DFT results

Task: estimate the MACE-MPA-0 (machine-learned potential) result for W6IrRh in Pm-3.
Answer: lowest optical phonon frequency at Γ (imaginary shown as negative) -39.53 cm⁻¹

Task: estimate the PET-OMAD-S (machine-learned potential) result for HfScZn4 in #186.
Answer: lowest optical phonon frequency at Γ (imaginary shown as negative) 70.34 cm⁻¹

Task: estimate the r2SCAN result for TiCo2Sn in #123.
Answer: lowest optical phonon frequency at Γ (imaginary shown as negative) 134.9 cm⁻¹

Q: What does r2SCAN give for LiNbIrTl in #216?
A: The lowest optical phonon frequency at Γ (imaginary shown as negative) is 146.1 cm⁻¹.

Q: What does SevenNet-0 (machine-learned potential) give for CaTaNO2 in Imma?
A: The lowest optical phonon frequency at Γ (imaginary shown as negative) is -220.7 cm⁻¹.

Q: What does PET-OMAD-S (machine-learned potential) give for Cs3Rb2AuSbP in R3m?
A: The lowest optical phonon frequency at Γ (imaginary shown as negative) is 31.87 cm⁻¹.

Task: estimate the PBEsol result for MnPd8 in #139.
Answer: lowest optical phonon frequency at Γ (imaginary shown as negative) 122.3 cm⁻¹

Task: estimate the MACE-MPA-0 (machine-learned potential) result for NiCuF6 in #148.
Answer: lowest optical phonon frequency at Γ (imaginary shown as negative) 109.9 cm⁻¹

Task: estimate the HSE06 result for NbAu7 in #225.
Answer: lowest optical phonon frequency at Γ (imaginary shown as negative) 45.02 cm⁻¹

Q: What does PBEsol give for MgZnSSe in #6 (biaxially strained by -1.6% in the (001) plane)?
A: The lowest optical phonon frequency at Γ (imaginary shown as negative) is 52.89 cm⁻¹, the mean high-frequency relative permittivity is 5.501 and the orientationally averaged refractive index in the long-wavelength limit is 2.345.

Q: What does PBEsol give for Ni3AgSn2Sb in Cm?
A: The lowest optical phonon frequency at Γ (imaginary shown as negative) is 78.56 cm⁻¹.

Q: What does MACE-MPA-0 (machine-learned potential) give for Rh4PdSi2 in #166?
A: The lowest optical phonon frequency at Γ (imaginary shown as negative) is 113.5 cm⁻¹.

Q: What does PET-MAD-S 1.6 (machine-learned potential) give for BaZnCd6 in #123?
A: The lowest optical phonon frequency at Γ (imaginary shown as negative) is 39.38 cm⁻¹.

Task: estimate the PET-OMat-S (machine-learned potential) result for Hf2NbGa2 in #127.
Answer: lowest optical phonon frequency at Γ (imaginary shown as negative) 63.33 cm⁻¹

Q: What does MACE-MPA-0 (machine-learned potential) give for Sc4S2SeTe3 in Imm2?
A: The lowest optical phonon frequency at Γ (imaginary shown as negative) is -100.4 cm⁻¹.

Q: What does HSE06 give for Li6MoO6 in #148?
A: The lowest optical phonon frequency at Γ (imaginary shown as negative) is 164.0 cm⁻¹.